DFT results

Formula  Method  r(Rh–Br) for the bond formed in the first product [angstrom]  Mayer bond order between the newly bonded Rh and Br atoms in the first product  Hirshfeld atomic charge of rhodium in product 1 [e]  Length of the newly formed H–C bond in the second product [angstrom]  MBO of the newly formed H–C bond in product 2
gas-phase reaction Rh(CH2CHCH2)3 + HBr → Rh(CH2CHCH2)2Br + CH3CHCH2  ωB97X-D3(BJ)  2.47  0.78  0.36  1.10  0.96